Simulation summary

With PBEsol, we obtain for FrGaSSe (space group P-1) an atomic volume of 32.6 A^3/atom.
With GW (G0W0 from r2SCAN), we obtain for Ir2BiAsS2 (space group P21) a calculated VBM–CBM gap of 1.43 eV.